DFT results

## RhGdPO [P4/nmm]
r²SCAN results
formation enthalpy: -2.21 eV atom⁻¹

## InY4AsTe2 [P2/m]
r2SCAN+rVV10 results
formation enthalpy: -1.40 eV atom⁻¹

## LuLi3Sb2 [P-3m1]
r²SCAN results
formation enthalpy: -0.91 eV atom⁻¹

## ordered Sn2Se0.5S2.5 [C2/m]
r2SCAN+rVV10 results
formation enthalpy: -0.41 eV atom⁻¹

## AlZnAu6 [I4/mmm]
r²SCAN results
formation enthalpy: -0.17 eV atom⁻¹

## Np2Cs5F12 [P-1]
r2SCAN+U results
formation enthalpy: -3.48 eV atom⁻¹

## Zn5Ag6 [C2/m]
r²SCAN results
formation enthalpy: 0.01 eV atom⁻¹

## SrRu2Ge2 [Fddd]
r²SCAN results
formation enthalpy: -0.55 eV atom⁻¹